[r2SCAN] a-InGaZnO4 (cooling rate 3 K/ps), H atom (of a hydroxyl; nearest O at 0.979 and 2.00 Å; its O has Ga at 1.94 Å (which has 4 O), Zn at 2.08 Å (4 O), In at 2.46 Å (5 O)) at interstitial H (charge -1; as a hydroxyl; nearest metals Ga at 2.4 Å, In at 2.4 Å, Zn at 2.4 Å, In at 2.7 Å and Ga at 3.4 Å) (remark: such values missed their lab check, which had only other elements; a learned potential made the glass; metals trap two of the electrons, and in HSE06 such forms are almost never as stable as charge +1; includes a lasting rearrangement of the glass): quadrupole coupling C_Q of ²H = 0.255 MHz, field-gradient asymmetry η = 0.01